hybrid DFT (HSE06) run on NaLaI₄ in P2/m finished: computed direct gap E_g^dir = 3.33 eV, bandgap calculated with spin–orbit coupling (SOC) = 3.04 eV, computed direct gap E_g,dir with spin-orbit coupling included = 3.04 eV
GW (G₀W₀@r2SCAN) run on Bi₂TeS₂ in R3m finished: computed direct gap E_g^dir = 1.17 eV, quasi-particle pole strength at the valence band top = 0.76, QP renormalization factor Z_CBM = 0.79
hybrid DFT (HSE06) run on monoclinic CsHSO₄ finished: computed direct gap E_g^dir = 7.45 eV, bandgap calculated with spin–orbit coupling (SOC) = 7.45 eV
hybrid DFT (HSE06) run on Bi₂NiO₆ in Pnnm finished: computed direct gap E_g^dir = 0.70 eV
hybrid DFT (HSE06) run on C₈H₁₂N₂O₃ in P2₁ finished: computed direct gap E_g^dir = 6.15 eV, bandgap calculated with spin–orbit coupling (SOC) = 6.10 eV
hybrid DFT (HSE06) run on TlAg2AlSe4 in I-4 finished: computed direct gap E_g^dir = 1.02 eV, bandgap calculated with spin–orbit coupling (SOC) = 0.95 eV, computed direct gap E_g,dir with spin-orbit coupling included = 0.95 eV
hybrid DFT (HSE06) run on LiVI4 in P-1 finished: computed direct gap E_g^dir = 1.65 eV, bandgap calculated with spin–orbit coupling (SOC) = 1.10 eV
hybrid DFT (HSE06) run on SrZrSi₃O₉ in P-6c2 finished: computed direct gap E_g^dir = 6.70 eV, bandgap calculated with spin–orbit coupling (SOC) = 6.52 eV
hybrid DFT (HSE06) run on Li₂CeSe₃ in C2/m finished: computed direct gap E_g^dir = 1.90 eV, bandgap calculated with spin–orbit coupling (SOC) = 1.74 eV
hybrid DFT (HSE06) run on Ac3CuGa2O9 in P-3m1 finished: computed direct gap E_g^dir = 2.33 eV, bandgap calculated with spin–orbit coupling (SOC) = 1.96 eV
hybrid DFT (HSE06) run on NaZnHP₂O₇ in P-1 finished: computed direct gap E_g^dir = 6.91 eV, bandgap calculated with spin–orbit coupling (SOC) = 6.81 eV
hybrid DFT (HSE06) run on LaPuNBr₃ in C2/m finished: computed direct gap E_g^dir = 2.37 eV
hybrid DFT (HSE06) run on Na₃B₆O₁₀Cl in P2₁2₁2₁ finished: computed direct gap E_g^dir = 6.77 eV, bandgap calculated with spin–orbit coupling (SOC) = 6.77 eV
hybrid DFT (HSE06) run on Li₂MnSiS₄ in Pna2₁ finished: computed direct gap E_g^dir = 3.84 eV
hybrid DFT (HSE06) run on PmOCl in P4/nmm (remark: 4f levels left out) finished: computed direct gap E_g^dir = 6.13 eV
hybrid DFT (HSE06) run on C₁₄H₁₄ClNO₂S in P-1 finished: computed direct gap E_g^dir = 4.30 eV, bandgap calculated with spin–orbit coupling (SOC) = 4.26 eV
GW (G₀W₀@r2SCAN) run on Ag2CdSiSeS3 in Cm finished: computed direct gap E_g^dir = 2.12 eV, quasi-particle pole strength at the valence band top = 0.77, QP renormalization factor Z_CBM = 0.80, bandgap calculated with spin–orbit coupling (SOC) = 1.99 eV, computed direct gap E_g,dir with spin-orbit coupling included = 2.12 eV
DFT (r2SCAN) run on Y₆ZnSi₂S₁₄ in P3 finished: computed direct gap E_g^dir = 2.59 eV
hybrid DFT (HSE06) run on AgBi₂F₁₂ in P-1 finished: computed direct gap E_g^dir = 2.93 eV, bandgap calculated with spin–orbit coupling (SOC) = 2.85 eV
hybrid DFT (HSE06) run on Ba₂USe₂S₂ in I4/mmm finished: computed direct gap E_g^dir = 1.23 eV
hybrid DFT (HSE06) run on Rb₂TbHoTe₄ in P2/m (remark: 4f levels left out) finished: computed direct gap E_g^dir = 1.93 eV, bandgap calculated with spin–orbit coupling (SOC) = 1.63 eV, computed direct gap E_g,dir with spin-orbit coupling included = 1.63 eV
DFT (r2SCAN) run on AcAg₂BSe₄ in I222 finished: computed direct gap E_g^dir = 0.49 eV, bandgap calculated with spin–orbit coupling (SOC) = 0.49 eV
GW (G₀W₀@r2SCAN) run on ordered Ba₀.₅Ca₀.₅Ga₂O₄ in Imm2 finished: computed direct gap E_g^dir = 5.81 eV, quasi-particle pole strength at the valence band top = 0.78, QP renormalization factor Z_CBM = 0.84, bandgap calculated with spin–orbit coupling (SOC) = 5.81 eV, computed direct gap E_g,dir with spin-orbit coupling included = 5.81 eV
hybrid DFT (HSE06) run on C₃₀H₂₆MnN₄O₄S₂ in P-1 finished: computed direct gap E_g^dir = 2.51 eV
hybrid DFT (HSE06) run on Na₂Co(NO₃)₄ in P2₁/c finished: computed direct gap E_g^dir = 5.08 eV
hybrid DFT (HSE06) run on Sr₂Sc₂O₅ in P4/mmm finished: computed direct gap E_g^dir = 3.50 eV, bandgap calculated with spin–orbit coupling (SOC) = 3.50 eV
hybrid DFT (HSE06) run on K5H3Cl2 in C2/m finished: computed direct gap E_g^dir = 4.85 eV, bandgap calculated with spin–orbit coupling (SOC) = 4.55 eV
hybrid DFT (HSE06) run on C₂₀H₂₄N₄O₆ in P-1 finished: computed direct gap E_g^dir = 4.43 eV, bandgap calculated with spin–orbit coupling (SOC) = 4.36 eV
hybrid DFT (HSE06) run on Cs₄InBr₅ in I4 finished: computed direct gap E_g^dir = 4.05 eV, bandgap calculated with spin–orbit coupling (SOC) = 3.97 eV
hybrid DFT (HSE06) run on ordered LaI₀.₅Br₂.₅ in Pm finished: computed direct gap E_g^dir = 4.17 eV, bandgap calculated with spin–orbit coupling (SOC) = 3.95 eV, computed direct gap E_g,dir with spin-orbit coupling included = 3.95 eV
hybrid DFT (HSE06) run on ordered Cs₀.₅Rb₀.₅BCl₄ in P-3 finished: computed direct gap E_g^dir = 7.28 eV, bandgap calculated with spin–orbit coupling (SOC) = 7.25 eV
hybrid DFT (HSE06) run on CaSc₂S₄ in Cmcm finished: computed direct gap E_g^dir = 2.25 eV, bandgap calculated with spin–orbit coupling (SOC) = 1.75 eV